{"formula": "GaP", "case": "vanadium at an interstitial site, in the lowest-energy configuration along its migration path", "xc": "DFT-PBEsol", "remark": "not checked against measurements", "principal value of the isotropic elastic dipole tensor, P, for q = 0 (positive = expansive) [eV]": 3.8}
{"formula": "ZnTe", "case": "Sn_{Zn}, ground-state structure at each charge state q", "xc": "DFT-HSE06", "remark": "not checked against measurements", "elastic dipole P at charge +2, Fermi level at the valence band maximum, with Pij = P δij (positive for expansion of the host) [eV]": 7.6}